Ba3Pt4Bi4 in P-1 | r2SCAN+rVV10 | calculated band gap 0.0 eV
CuNpSe2 in P21/c | r²SCAN | calculated band gap 0.6 eV
Cs2Li2PuO6 in R-3m | HSE | calculated band gap 2.5 eV
Na2HPO3·5H2O in Pmn21 | HSE | calculated band gap 7.2 eV
Rb2TcIBr5 in I4mm | HSE | calculated band gap 2.3 eV
VPd6Zn in P4/mmm | r²SCAN | calculated band gap 0.0 eV
Sc2Te3 (scandium sesquitelluride) in C2/m | HSE | calculated band gap 0.6 eV
Sr11Re4O24 in I41/a | HSE | calculated band gap 1.1 eV
Rb2TlTaO4 in I-4 | r²SCAN | calculated band gap 3.1 eV
C8H18N2O12Se2V2 in P-1 | HSE | calculated band gap 3.9 eV
CaEu4F10 in Immm | HSE | calculated band gap 2.5 eV
Ca2(SO4)(OH)2 in C2/c | r²SCAN | calculated band gap 5.9 eV
NH4Ga(NH3)F4 in C2/m | HSE | calculated band gap 7.3 eV
YAlO2S in P4mm | HSE | calculated band gap 4.7 eV
SrBi2Nb2O9 (strontium bismuth niobium oxide) in Cmc21 | HSE | calculated band gap 3.6 eV; vs expt.: band gap 3.43 eV (orthorhombic)
ordered Hf0.25Ti0.75C in Pm-3m | HSE | calculated band gap 0.0 eV
Cs2CeCl8 in C2/m | HSE | calculated band gap 3.2 eV
Ta2CoIrSn2 in Pm | r²SCAN | calculated band gap 1.2 eV
Tl2SnF6 in P-3m1 | HSE | calculated band gap 5.5 eV
ZnCrSiO5 in P-1 | r2SCAN+U | calculated band gap 0.3 eV
wolframite-type manganese(II) molybdate in P2/c | HSE | calculated band gap 2.5 eV
C8H6CuN8 in C2/c | HSE | calculated band gap 3.7 eV
PaI3Cl in C2/m | HSE | calculated band gap 2.9 eV
Rb2LaDyS4 in P2/m | r2SCAN+rVV10 (remark: 4f levels left out) | calculated band gap 2.7 eV